Simulation summary

## Ca3Si4Zn4 [Immm]
r2SCAN results
shear modulus: 51.0 GPa
Young's modulus: 123 GPa
Poisson ratio: 0.20
density: 3.83 g/cm³
hydrostatic bulk modulus: 67.3 GPa
universal anisotropy index: 0.35

## KGdTe2 [R-3m]
r2SCAN+rVV10 results
mean electron mass: 0.63 m_e

## Bi2HfMgNi2 [I-42d]
r2SCAN results
electron mass (in the ab plane): 0.51 m_e
electron mass (along c): 1.3 m_e

## AlLaNi3Zn [P2/m]
r2SCAN results
shear modulus: 47.3 GPa
Young's modulus: 125 GPa
Poisson ratio: 0.32
density: 7.26 g/cm³
hydrostatic bulk modulus: 118 GPa
universal anisotropy index: 0.40